Simulation summary

Task: estimate the LDA + Kubo-Greenwood on PBEsol geometries result for Ti₃₀Al₄₅C₂₅ (amorphous) (melt-quenched, frozen ions) (remark: the same calculation in r2SCAN missed its lab check on glasses; some light atoms bonded to each other; a learned potential made the glass).
Answer: residual resistivity ρ0 179 μΩ-cm

Q: What does r²SCAN + Kubo-Greenwood on PBEsol geometries give for randomly placed Nb atoms on Al sites in Nb3Al in Pm-3n (6.2 per 100 lattice sites, or 25% of the Al sites, atoms at rest, averaged over directions) (remark: may be somewhat high, as the method gives the perfect crystal a resistivity too)?
A: The residual resistivity ρ0 is 61.9 μΩ-cm and the specific residual resistivity of the defects ρ0/c is 9.9 μΩ cm per % of sites.

Q: What does r²SCAN + Kubo-Greenwood on PBEsol geometries give for N atoms randomly occupying interstitial sites in IrAl in Pm-3m (defect-to-lattice-site ratio 6.1:100, initialized at the site selected by a machine-learned force field, phonons excluded, orientational average) (remark: not checked against measurements; spin-orbit coupling, which is left out, would probably raise it; the interstitials may not be on their most stable site; another site could change it twofold or more; many interstitials left their starting site)?
A: The residual resistivity ρ0 is 118 μΩ-cm and the specific residual resistivity of the defects ρ0/c is 19 μΩ cm per % of sites.

Task: estimate the LDA + Kubo-Greenwood on PBEsol geometries result for Ni randomly substituted for Al in aluminum (Al) in Fm-3m (N_defects/N_sites = 12.0/100, static ions, directional average).
Answer: residual resistivity ρ0 19.4 μΩ-cm and specific residual resistivity of the defects ρ0/c 1.6 μΩ cm per % of sites

Q: What does PBEsol + Kubo-Greenwood give for Ni randomly substituted for Ta in tantalum (Ta) in Im-3m (N_defects/N_sites = 12.0/100, static ions, directional average)?
A: The residual resistivity ρ0 is 49.6 μΩ-cm and the specific residual resistivity of the defects ρ0/c is 4.1 μΩ cm per % of sites.

Q: What does LDA + Kubo-Greenwood on PBEsol geometries give for amorphous Ru36W24N40 (melt-quenched, atoms at rest) (remark: the same calculation in r2SCAN missed its lab check on glasses; a learned potential made the glass)?
A: The residual resistivity ρ0 is 215 μΩ-cm.

Q: What does r²SCAN + Kubo-Greenwood on PBEsol geometries give for F atoms randomly occupying interstitial sites in copper dialuminide (CuAl₂) in I4/mcm (N_defects/N_sites = 11.9/100, static ions, directional average) (remark: not checked against measurements; a cell changed shape, which a film might not allow)?
A: The residual resistivity ρ0 is 41.7 μΩ-cm and the specific residual resistivity of the defects ρ0/c is 3.5 μΩ cm per % of sites.

Task: estimate the LDA + Kubo-Greenwood on PBEsol geometries result for amorphous Ti54W36N10 (melt-quenched, atoms at rest) (remark: the same calculation in r2SCAN missed its lab check on glasses; a learned potential made the glass).
Answer: residual resistivity ρ0 140 μΩ-cm

Q: What does PBEsol + Kubo-Greenwood give for randomly placed Zr atoms on Mo sites in Mo in Im-3m (6.0 per 100 lattice sites, atoms at rest, averaged over directions)?
A: The residual resistivity ρ0 is 6.1 μΩ-cm and the specific residual resistivity of the defects ρ0/c is 1.0 μΩ cm per % of sites.

Q: What does r²SCAN + Kubo-Greenwood on PBEsol geometries give for randomly placed F atoms on W sites in W in Im-3m (6.0 per 100 lattice sites, atoms at rest, averaged over directions) (remark: spin-orbit coupling, which is left out, would probably raise it; many defects may have changed form on relaxing)?
A: The residual resistivity ρ0 is 74.7 μΩ-cm and the specific residual resistivity of the defects ρ0/c is 12 μΩ cm per % of sites.

Q: What does LDA + Kubo-Greenwood on PBEsol geometries give for randomly placed F atoms on Rh sites in RhAl in Pm-3m (6.1 per 100 lattice sites, or 12% of the Rh sites, atoms at rest, averaged over directions) (remark: many defects may have changed form on relaxing)?
A: The residual resistivity ρ0 is 118 μΩ-cm and the specific residual resistivity of the defects ρ0/c is 19 μΩ cm per % of sites.

Task: estimate the LDA + Kubo-Greenwood on PBEsol geometries result for O atoms randomly occupying interstitial sites in titanium aluminide (TiAl) in P4/mmm (N_defects/N_sites = 5.9/100, static ions, directional average) (remark: not checked against measurements).
Answer: residual resistivity ρ0 62.5 μΩ-cm and specific residual resistivity of the defects ρ0/c 11 μΩ cm per % of sites

Task: estimate the LDA + Kubo-Greenwood on PBEsol geometries result for Pt randomly substituted for Ir in iridium (Ir) in Fm-3m (N_defects/N_sites = 25.0/100, static ions, directional average) (remark: spin-orbit coupling, which is left out, would probably raise it).
Answer: residual resistivity ρ0 12.7 μΩ-cm and specific residual resistivity of the defects ρ0/c 0.51 μΩ cm per % of sites

Task: estimate the LDA + Kubo-Greenwood on PBEsol geometries result for Mo₃₆Si₂₄C₄₀ (amorphous) (melt-quenched, frozen ions) (remark: the same calculation in r2SCAN missed its lab check on glasses; glasses richer in Si come out far too low; some light atoms bonded to each other; a learned potential made the glass).
Answer: residual resistivity ρ0 244 μΩ-cm

Q: What does LDA + Kubo-Greenwood on PBEsol geometries give for B randomly substituted for N in titanium nitride (TiN) in Fm-3m (24% of N sites, equivalent to 12.0 per 100 total lattice sites, no thermal vibrations, isotropic average)?
A: The residual resistivity ρ0 is 30.9 μΩ-cm and the specific residual resistivity of the defects ρ0/c is 2.6 μΩ cm per % of sites.

Task: estimate the LDA + Kubo-Greenwood on PBEsol geometries result for amorphous Ta60Ti15N25 (melt-quenched, atoms at rest) (remark: the same calculation in r2SCAN missed its lab check on glasses; a learned potential made the glass).
Answer: residual resistivity ρ0 176 μΩ-cm